Simulation summary

crystal & symmetry & functional & volume [Å³/atom] \\
\hline
In2O & Pn-3m & revPBE & 23 \\